With r²SCAN, we obtain for Gd1 O6 Rh1 Sr3 in R-3c an averaged Sr self-IFC of 116 N/m, an averaged Gd self-IFC of 280 N/m, an averaged Rh self-IFC of 476 N/m and an averaged O self-IFC of 150 N/m.
With r²SCAN, we obtain for Nb2 O12 Y5 in C2/m an averaged Y self-IFC of 217 N/m, an averaged Nb self-IFC of 432 N/m and an averaged O self-IFC of 184 N/m.
Calculations on Co1 Ta2 in I4/mcm with r²SCAN yield an averaged Ta self-IFC of 182 N/m and an averaged Co self-IFC of 180 N/m.
Calculations on Bi1 O6 Rh1 Ti1 in P312 with r²SCAN yield an averaged Bi self-IFC of 224 N/m, an averaged Rh self-IFC of 512 N/m, an averaged Ti self-IFC of 195 N/m and an averaged O self-IFC of 180 N/m.
With r²SCAN+rVV10, we obtain for As1 Cu1 O4 in C2/m an averaged Cu self-IFC of 439 N/m, an averaged As self-IFC of 508 N/m and an averaged O self-IFC of 279 N/m.
With r²SCAN, we obtain for Mn1 S14 Si2 Y6 in P3 an averaged Y self-IFC of 115 N/m, an averaged Mn self-IFC of 84 N/m, an averaged Si self-IFC of 313 N/m and an averaged S self-IFC of 135 N/m.
With r²SCAN, we obtain for MgSi(BO3)2 in R-3 an averaged Mg self-IFC of 143 N/m, an averaged Si self-IFC of 478 N/m, an averaged B self-IFC of 647 N/m and an averaged O self-IFC of 403 N/m.
With r²SCAN+rVV10, we obtain for Cr2 Mg1 Te4 in Fd-3m an averaged Mg self-IFC of 82 N/m, an averaged Cr self-IFC of 139 N/m and an averaged Te self-IFC of 110 N/m.